Crystal  Symmetry  Case  Functional  DOS near EF (about ±0.2 eV) [states/eV per atom]
CuSrGe  P6₃/mmc, No. 194  (11-20) surface, 4.1 Å film  DFT-PBEsol  1.361
MoPt4  I4/mmm  (110) surface, 7.7 Å film  v2-sregTM  1.067